First-principles data

calcium magnesium scandium oxide CaMgSc4O8 (R3m) by r²SCAN => electron density of states mass 1.7 m_e, effective density of conduction states at 300 K 5.4e+19 per cm³, distance to the next conduction band 0.00 eV, hole mass 2.8 m_e, hole density of states mass 6.9 m_e, effective density of valence states at 300 K 4.6e+20 per cm³
ordered LaAs0.5P0.5 (R-3m) by HSE06 => calculated band gap 0.00 eV
FrSbCl6 (C2/c) by r²SCAN+rVV10 => electrons per atom (filled shells, Sb 5s) 1.3, band centre from the valence band top (filled shells, Sb 5s) -9.99 eV, electrons per atom (filled shells, Sb 5p) 2.2, electrons per atom (filled shells, Cl 3p) 5.4, band centre from the valence band top (filled shells, Cl 3p) -1.32 eV
potassium silver cerium chloride K2AgCeCl8 (P-1) by r²SCAN+rVV10 => calculated least direct gap 0.67 eV